LiSbSn2O6 (R3) was studied in DFT-PBE, where its mean electronic relative permittivity equals 5.391 and its long-wavelength refractive index (mean over directions) equals 2.322.
When Lu2Si2O7 (C2/m) is measured, the refractive index is 1.74 (Ce-doped). Within DFT-PBEsol, Lu2Si2O7 (C2/m) is found to have a mean electronic relative permittivity of 3.320 and a long-wavelength refractive index (mean over directions) of 1.822.
Within DFT-r2SCAN, Th2O2SeS (P4mm) is found to have a mean electronic relative permittivity of 7.093 and a long-wavelength refractive index (mean over directions) of 2.663.
Within DFT-PBEsol, CsRbCl2 (P4/mmm) is found to have a mean electronic relative permittivity of 2.447, a long-wavelength refractive index (mean over directions) of 1.564 and a birefringence (extraordinary less ordinary index) of 0.000.
Within DFT-PBE, K3NaTe2 (P-4m2) is found to have a mean electronic relative permittivity of 3.694, a long-wavelength refractive index (mean over directions) of 1.922 and a birefringence (extraordinary less ordinary index) of -0.003.
SnSiGe2O8 (Imm2) was studied in DFT-PBEsol, where its mean electronic relative permittivity equals 4.247 and its long-wavelength refractive index (mean over directions) equals 2.061.
Within PBE+D3(BJ), ZrPI (P3m1) is found to have a mean electronic relative permittivity of 12.56 and a long-wavelength refractive index (mean over directions) of 3.544.
As measured, NaNO2 (Imm2) has a refractive index of 1.6547 (single crystal, at 576.2 nm, greatest principal value). Within DFT-PBE, NaNO2 (Imm2) is found to have a mean electronic relative permittivity of 2.206 and a long-wavelength refractive index (mean over directions) of 1.485.
Within DFT-PBE, Hf2ZrTiO8 (P-42m) is found to have a mean electronic relative permittivity of 5.577.
Within DFT-PBEsol, Rb2AgSb (Cmcm) (remark: doubtful) is found to have a mean electronic relative permittivity of 7.026 and a long-wavelength refractive index (mean over directions) of 2.651.
Experimentally, Na2SO4 (Fddd) has a refractive index of 1.484 (orthorhombic). Within DFT-r2SCAN, Na2SO4-V is found to have a mean electronic relative permittivity of 2.190 and a long-wavelength refractive index (mean over directions) of 1.480.
In experiments on LiAlO2 (P41212), the refractive index is 1.6197 (γ, single crystal, at 633 nm, in the basal plane). LiAlO2 (P41212) was studied in DFT-PBEsol, where its mean electronic relative permittivity equals 2.780, its long-wavelength refractive index (mean over directions) equals 1.667 and its birefringence (extraordinary less ordinary index) equals -0.020.
Sc2InN3 (C2/m) was studied in r2SCAN+D3(BJ), where its mean electronic relative permittivity equals 8.368.
Within DFT-PBEsol, Be2SeS (P-4m2) is found to have a mean electronic relative permittivity of 5.776, a long-wavelength refractive index (mean over directions) of 2.403 and a birefringence (extraordinary less ordinary index) of 0.001.
As measured, AlAs (F-43m) has an electronic permittivity of 8.16 (zincblende) and a refractive index of 3.2 (300 K). zinc-blende AlAs (F-43m) was studied in DFT-PBE, where its mean electronic relative permittivity equals 9.529, its long-wavelength refractive index (mean over directions) equals 3.087 and its birefringence (extraordinary less ordinary index) equals 0.000.
spinel CdIn2O4 was studied in DFT-PBEsol (remark: doubtful), where its mean electronic relative permittivity equals 5.073 and its long-wavelength refractive index (mean over directions) equals 2.252.